DFT results

LAK predicts that LaBiIn2O6 (Pmn21) (remark: doubtful: it includes the strain energy of another functional's geometry) has an E<sub>mix</sub> (ref. BiInO<sub>3</sub> and LaInO<sub>3</sub>, both Pnma) of 5.889 meV per atom.